SrCu3InS4 (Ama2) by HSE06 → calculated band gap 1.93 eV